Simulation summary

## alpha-Al2O3 (space group R-3c), Ge on Al's site next to Hf on Al's site, charge -1, spin 1/2, about C3 symmetry, nucleus: Al with 6 O at 1.86 to 1.99 Å, 3.33 Å from the atom with the most spin
r2SCAN on HSE06 geometries results
²⁷Al nuclear quadrupole coupling constant (NQCC): 2.39 MHz
spin-up minus spin-down electron count in the atom's Voronoi cell: 0.009 electrons

## AlN, complex formed by Ti substituting for Al and Y substituting for Al, charge -1, spin 1, about Cs symmetry, nucleus: Al with 4 N at 1.84 to 1.90 Å, 3.15 Å from the atom with the most spin, mean of 2 alike
r2SCAN on HSE06 geometries results
²⁷Al nuclear quadrupole coupling constant (NQCC): -3.59 MHz
spin-up minus spin-down electron count in the atom's Voronoi cell: 0.009 electrons